Computed values

MACE-MPA-0 (machine-learned potential) gives Sc2GeSe in P6_3/mmc, hexagonal (on the lattice of Sc2GeTe) a minimum optical phonon frequency ω_min at the Γ point (imaginary modes negative) of 58.31 1/cm. PBEsol gives InGa5P5Sb in P3m1 (on the lattice of InGa5As5Sb) a minimum optical phonon frequency ω_min at the Γ point (imaginary modes negative) of 37.28 1/cm. PBEsol gives Ta2W2Ti in I4mm, tetragonal a minimum optical phonon frequency ω_min at the Γ point (imaginary modes negative) of 74.23 1/cm, a basal-plane resistivity due to electron-phonon scattering at room temperature of 20.49 μΩ·cm, a phonon-limited resistivity along the c axis at room temperature of 40.11 μΩ·cm, an EPC constant λ of 0.931 and an electronic mean free path ℓ at room temperature of 2.978 nm. r2SCAN gives Ag2CdSnS3Se in Cm, monoclinic a minimum optical phonon frequency ω_min at the Γ point (imaginary modes negative) of 31.95 1/cm.